Calculated properties

Q: What does r²SCAN give for RbYHg4 (No. 191)?
A: The ρ(300 K) for 8 nm × 8 nm wire from r2SCAN is 73.3 μΩ cm.

Q: What does r²SCAN give for Na2TaVO6 (No. 146)?
A: The ΔEf is -2.63 eV atom⁻¹.

Task: estimate the r²SCAN result for K3Nb(O2)4 (No. 121).
Answer: density 3.12 g/cm^3, E_hull (compound itself excluded from the hull) 95 meV per atom and E_coh per atom 4.18 eV atom⁻¹

Q: What does a learned potential, Reuss's bound at 300 K, on a structure that the potential relaxed and DFT didn't give for G-phase Mg6Ni16Si7?
A: The MLIP-predicted bulk modulus (Reuss average) at 300 K is 146.6 GPa.

Task: estimate the r²SCAN result for Cs3Ag2Pb2Cl9 (Cmce).
Answer: volume per atom 33.1 Å³ per atom

Task: estimate the r²SCAN+rVV10 result for Ag2AlBSe4 (I-4).
Answer: volume per atom 21.5 Å³ per atom

Q: What does r²SCAN+rVV10 give for Li2HgO2 (No. 139)?
A: The calculated Kane energy EP of the lowest direct interband transition is 0.00 eV.

Q: What does HSE06 give for LiAgMgI4 (No. 82)?
A: The calculated Eg is 4.11 eV.

Task: estimate the r²SCAN result for Na3VSeS3 (No. 9).
Answer: volume per atom 22.7 Å³ per atom

Q: What does r²SCAN give for CsBa2I4Cl (No. 140)?
A: The optical permittivity ε_opt is 3.55.

Task: estimate the r²SCAN result for ordered Mg0.5Zn0.5Ga3 (No. 225).
Answer: net magnetic moment μ 0.00 Bohr magnetons per atom

Q: What does r²SCAN give for Na6SnSb (No. 187)?
A: The ΔEf is -0.37 eV atom⁻¹.

Task: estimate the derived from a calculation of masses (PBEsol's bands fitted to HSE06's, with spin-orbit coupling) result for ZrSe2S (No. 11) (carriers: electrons).
Answer: limited density-of-states mass md for electrons with the HSE06 hybrid functional 0.61 m_e

Q: What does r²SCAN, from the Fermi surface give for Fe2PdCu (No. 139)?
A: The ⟨ωp⟩ is 6.84 eV.

Task: estimate the PBEsol result for LiGa2Al (P4/mmm).
Answer: volume per atom 15.7 Å³ per atom

Task: estimate the a learned potential, harmonic, on a structure that the potential relaxed and DFT didn't result for Sr2HfZrO6 (No. 14).
Answer: minimum optical mode frequency at Γ from a machine-learning force field (MLFF, imaginary modes negative) 97 cm^-1, ML-potential frequency of the top Gamma-point phonon excluding the LO shift 816 cm^-1, lowest phonon frequency at cell-doubling wavevectors from a machine-learning potential (negative if imaginary) 63 cm^-1, largest imaginary phonon frequency from a machine-learning potential (given as negative, 0 if none) 0 cm^-1, phonon ω_max (MLIP) 816 cm^-1 and first moment of the normalised phonon DOS from a machine-learned potential 307 cm^-1

Q: What does r²SCAN with independent particles and HSE06's gap give for CaTa2O6 (No. 162) (gap: HSE06, wavelength: 589, thickness: 500)?
A: The spread of the absorption onset energy E_onset between polarisations is 0.07 eV, the abs. coeff. (589 nm) is 0.00 per μm, the ε∞ (IPA) is 3.91 and the reciprocal dispersive power is 36.9.

Q: What does r²SCAN, from the optical spectrum give for Lu2PdPt (No. 225)?
A: The free-carrier plasma energy is 6.47 eV.

Q: What does r²SCAN+rVV10 give for KNb6S8 (No. 147)?
A: The current spin polarization P (majority minus minority) is 0.0 %, the root-mean-square Fermi speed ⟨v_F²⟩^(1/2) is 4.96 10⁵ m/s, the minimum plasma energy ħω_p over all directions is 0.58 eV, the ρ × λ is 50.7 10⁻¹⁶ Ω m², the best-axis resistivity scaling figure of merit ρ0 × λ is 17.7 10⁻¹⁶ Ω m² and the highest ρλ among the transport axes is 722.9 10⁻¹⁶ Ω m².

Q: What does r²SCAN give for K2Cu3Se3 (No. 189)?
A: The density is 3.89 g/cm^3, the E_hull (compound itself excluded from the hull) is 73 meV per atom, the E_coh per atom is 3.28 eV atom⁻¹ and the Fermi-level density of states is 0.22 per eV per atom.

Task: estimate the evGW0 result for Sr3(AsO4)2 (No. 166).
Answer: calculated Eg 7.67 eV

Q: What does r²SCAN+rVV10 give for La2Os2I (No. 166)?
A: The calculated Eg is 0.00 eV.
Experiment gives La2Os2I (P63/mmc) a band gap of 0 eV (a metal, no gap).

Q: What does r²SCAN+rVV10 give for KCu2NbSe4 (Ama2)?
A: The ΔEf is -0.84 eV atom⁻¹.

Task: estimate the r²SCAN+D4 result for Hg(SeCN)2 (P21/c).
Answer: volume per atom 21.5 Å³ per atom